{"formula": "tetragonal Sc2Al2Ge2C", "sg": "I4/mmm", "xc": "r²SCAN", "free-carrier plasma frequency [eV]": 2.65, "√⟨v_F²⟩ [×10⁵ m/s]": 6.37, "interconnect figure of merit ρλ [×10⁻¹⁶ Ω m²]": 47.0, "minimum plasma frequency [eV]": 2.50, "maximum Drude plasma frequency [eV]": 2.73, "product of bulk resistivity and mean free path (ρ0λ) along the optimal axis [×10⁻¹⁶ Ω m²]": 44.0}
{"formula": "monoclinic Cu3Ta8S24", "sg": "Pm", "xc": "r²SCAN", "free-carrier plasma frequency [eV]": 1.91, "√⟨v_F²⟩ [×10⁵ m/s]": 4.57, "interconnect figure of merit ρλ [×10⁻¹⁶ Ω m²]": 65.4, "minimum plasma frequency [eV]": 0.02, "maximum Drude plasma frequency [eV]": 3.27, "product of bulk resistivity and mean free path (ρ0λ) along the optimal axis [×10⁻¹⁶ Ω m²]": 22.4}
{"formula": "cubic Ti3SnO", "sg": "Pm-3m", "xc": "r²SCAN", "free-carrier plasma frequency [eV]": 4.01, "√⟨v_F²⟩ [×10⁵ m/s]": 3.54, "interconnect figure of merit ρλ [×10⁻¹⁶ Ω m²]": 11.0, "spin polarization of the current [%]": 5}
{"formula": "cubic YScIrZn", "sg": "F-43m", "xc": "r²SCAN", "free-carrier plasma frequency [eV]": 5.06, "√⟨v_F²⟩ [×10⁵ m/s]": 5.91, "interconnect figure of merit ρλ [×10⁻¹⁶ Ω m²]": 11.6}
{"formula": "InSnSb", "sg": "Cm", "xc": "r2SCAN+rVV10", "free-carrier plasma frequency [eV]": 6.33, "√⟨v_F²⟩ [×10⁵ m/s]": 10.7, "interconnect figure of merit ρλ [×10⁻¹⁶ Ω m²]": 13.7, "minimum plasma frequency [eV]": 4.51, "maximum Drude plasma frequency [eV]": 7.70, "product of bulk resistivity and mean free path (ρ0λ) along the optimal axis [×10⁻¹⁶ Ω m²]": 9.64}
{"formula": "Ca4Ag3Zn", "sg": "Pmm2", "xc": "r²SCAN", "free-carrier plasma frequency [eV]": 4.18, "√⟨v_F²⟩ [×10⁵ m/s]": 5.70, "interconnect figure of merit ρλ [×10⁻¹⁶ Ω m²]": 17.6, "minimum plasma frequency [eV]": 3.66, "maximum Drude plasma frequency [eV]": 4.90, "product of bulk resistivity and mean free path (ρ0λ) along the optimal axis [×10⁻¹⁶ Ω m²]": 13.4}
{"formula": "trigonal RhGe4", "sg": "P3_121", "xc": "r²SCAN", "free-carrier plasma frequency [eV]": 2.33, "√⟨v_F²⟩ [×10⁵ m/s]": 3.47, "interconnect figure of merit ρλ [×10⁻¹⁶ Ω m²]": 33.3, "minimum plasma frequency [eV]": 1.93, "maximum Drude plasma frequency [eV]": 2.97, "product of bulk resistivity and mean free path (ρ0λ) along the optimal axis [×10⁻¹⁶ Ω m²]": 21.4}
{"formula": "orthorhombic Ti2NiB2", "sg": "Cmmm", "xc": "r²SCAN", "free-carrier plasma frequency [eV]": 4.10, "√⟨v_F²⟩ [×10⁵ m/s]": 3.55, "interconnect figure of merit ρλ [×10⁻¹⁶ Ω m²]": 11.0, "minimum plasma frequency [eV]": 2.64, "maximum Drude plasma frequency [eV]": 4.90, "product of bulk resistivity and mean free path (ρ0λ) along the optimal axis [×10⁻¹⁶ Ω m²]": 8.01}